First-principles data

| compound | space group | system | theory | sum of Hf atomic spin populations [electrons] | sum of O atomic spin populations [electrons] | sum of Ta atomic spin populations [electrons] |
|---|---|---|---|---|---|---|
| monoclinic HfO2 | No. 14 | Ta in an interstitial position (Ta_i), q = +2, S = 1/2, approximately C1 symmetry | HSE06 hybrid DFT | 0.23 | 0.27 | 0.50 |